{"formula": "EuNiAl₄Si₂", "sg": "No. 123", "xc": "r²SCAN", "mean atoms-in-molecules (AIM) charge on Eu [e]": 1.27, "mean atoms-in-molecules (AIM) charge on Ni [e]": -3.84, "mean atoms-in-molecules (AIM) charge on Al [e]": 1.67, "mean atoms-in-molecules (AIM) charge on Si [e]": -2.06}
{"formula": "C₁₂H₁₆I₃KMnO₁₅", "sg": "No. 1", "xc": "r2SCAN+U+rVV10", "mean atoms-in-molecules (AIM) charge on K [e]": 0.89, "mean atoms-in-molecules (AIM) charge on Mn [e]": 1.62, "mean atoms-in-molecules (AIM) charge on H [e]": 0.36, "mean atoms-in-molecules (AIM) charge on C [e]": 0.90, "mean atoms-in-molecules (AIM) charge on O [e]": -1.22, "mean atoms-in-molecules (AIM) charge on I [e]": -0.24}